{"formula": "clean Co(0001) surface", "case": "surface Co atom (bonded to H and 9 Co; level with the adsorbate-free surface's top heavy atom; one of 2 alike) beside the adsorbed product of the step AlHMe2 → AlMe2* + H*, coverage 1.19 per nm²", "xc": "PBEsol ΔSCF on r2SCAN+rVV10 geometries", "remark": "its lab check passed, but had no case like this; the product may have lower forms; about the mean of a spin-split line", "Co 2p3/2 chemical shift referenced to the substrate's own Co 2p3/2 line [eV]": -0.16}